Computed values

(11-20) rhombohedral CaGa2As2 surface in R-3m, rhombohedral, 8.1 Å film by PET-OMat-S (machine-learned potential) -> specific surface energy 0.66 J/m2
C15 SrPt2, neutral O in an interstitial position (O_i), 24-atom cell by DFT-PBE -> largest displacement magnitude among host-lattice atoms 0.354 Å
orthorhombic Ta2O5 (tantala) in Pbam, orthorhombic by rSCAN -> calculated electronic band gap 3.46 eV; vs experiment: Ta2O5 (phase not stated): band gap 3.9 eV
(11-20) trigonal GaVC2 surface in P3m1, trigonal, 8.4 Å film by DFT-PBEsol -> electron work function 4.21 eV
C15 HfW2 by DFT-PBEsol -> unit-cell parameter a 7.542 Å; vs experiment: a = 7.594 Å (MgCu2 type)
α-germanium monotelluride in R3m, rhombohedral by PBE0@PBE -> calculated electronic band gap 1.14 eV; vs experiment: optical gap 0.8 eV (crystalline, approximate absorption edge, probably Burstein-shifted above the true gap)
tetragonal PtZnO2 in P4/nmm, tetragonal, two-dimensional crystal, 3 layers by LAK -> IP 5.92 eV
(11-20) rhombohedral PtIr surface in R-3m, rhombohedral, 5.5 Å film by DFT-PBE -> electron work function 5.29 eV
TiS2 in P63/mmc, sheet, 4 layers by rev-vdW-DF2 -> E_vac − E_CBM 6.36 eV
trigonal SnGe2Si5 in P3m1, trigonal, substitutional Ga on the Ge site (Ga_Ge) (next to 1 Ge and 3 Si), 1 in 8 by DFT-PBEsol -> energy of substitution 0.04 eV
Cr2TiS4 in C2/m, (001) surface, 10.6 Å film by AM05 -> calculated electronic band gap 0.00 eV
trigonal Ga3AlN4 in P3m1, trigonal by SCAN -> calculated maximum gap around the Fermi energy 3.060 eV, calculated gap between the highest occupied and lowest unoccupied levels 3.060 eV; vs experiment: Al0.25Ga0.75N (alloy): optical gap 4.2 eV (film, nanostructure, 10 K, approximate absorption edge, waveguide layer in GaN quantum dot heterostructure, photoluminescence excitation)
(110) α-tungsten monoboride surface in I41/amd, tetragonal, 5.5 Å film by DFT-r2SCAN -> electron work function 4.71 eV
Ba2SnPbO6, thin film exposing the (100) face, about 9 Å thick by vdW-DF-C09 -> IP 5.76 eV
InGa3Sb4 in P-43m by DFT-PBE -> incompressibility 42 GPa
hexagonal Sb2Ge3O9 in P63/m, hexagonal, two-dimensional crystal, 1 layer by r2SCAN+D3(BJ) -> ΔEf -1.57 eV atom⁻¹
C, B substituting for C in a sheet, 12.5% B by DFT-HSE06 -> electron work function 5.56 eV
face-centered cubic palladium, neutral Pd self-interstitial (Pd_i), 27-atom cell, from the pure elements by GFN1-xTB (tight binding) -> energy of formation 3.53 eV
rhombohedral Al3VO6 in R-3, rhombohedral by SevenNet-l3i5 (machine-learned potential) -> volume 9.2 Å³/atom
monoclinic HfTaSSe3 in Cm, monoclinic, two-dimensional crystal, 1 layer by PBE+D3(BJ) -> cleavage energy Ecl 0.52 J/m2
β-NaFeO2-type lithium indium selenide by PBEsol+D3(BJ) -> calculated lowest direct bandgap 1.620 eV; vs experiment: band gap 2.83 eV (298 K)
Pt2GeSi in P21/m, (010) surface, 3.7 Å film by DFT-PBE -> mean nearest-neighbour (NN) spacing 2.469 Å, slab thickness between the outermost nuclei 2.991 Å, minimum interatomic distance 2.436 Å
cubic rubidium selenide by PBE0@PBE -> calculated electronic band gap 3.38 eV
PdGe (palladium monogermanide), thin film exposing the (001) face, about 10 Å thick by r2SCAN+rVV10 -> electron work function 4.70 eV